Calculated properties

Calculations on Hf₄B₃C (Pm-3m) with PET-OMAD-S (machine-learned potential) yield a longitudinal speed of sound in a polycrystal of 5.370 km/s, a transverse speed of sound in a polycrystal of 3.099 km/s and an elastic Debye temperature of 431.4 K.

With DFT-PBEsol, we obtain for LaYAl2O6 (R32) a lattice constant a of 5.309 Å, a lattice constant c of 12.85 Å, a density of 5.998 g/cm³ and a mean distance to the nearest neighbour of 1.983 Å.

Calculations on actinium oxide (Ac₂O₃) (P-3m1) (-3% biaxial strain in the (0001) plane, other dimensions held) with OFR2 yield a calculated smallest direct gap of 3.872 eV.

With vdW-DF, we obtain for Ca₃Li₄In₂ intermetallic (C2/m) (remark: doubtful: it includes the strain energy of another functional's geometry) a formation energy of -0.26 eV per atom.

Calculations on Ca₃BeN₂O (P4/mmm) with DFT-PBEsol yield a formation energy of -1.61 eV per atom.

With DFT-PBEsol, we obtain for tungsten iron gold nitride (WFe₂AuN) (P4/mmm) (remark: not the ground state) a density of states within about 0.2 eV of the Fermi level of 0.936 states/eV per atom, a spin polarisation near the Fermi level of -37.87 %, a largest spin moment on one atom of 2.318 μB and an orbital moment of the most magnetic element of 0.099 μB.

In experiments on unstrained MnCoGe (Ni2In type, P63/mmc), the saturation moment per atom is 0.9 μB. Calculations on manganese cobalt germanide (MnCoGe) (P6₃/mmc) (-0.75% uniaxial strain along [11-20]) with DFT (r2SCAN) yield a net magnetic moment of 1.45 μB per atom.

Calculations on TaWCu₂Rh₂ intermetallic (Imm2) with hybrid DFT (HSE06) yield a density of states within about 0.2 eV of the Fermi level of 0.695 states/eV per atom.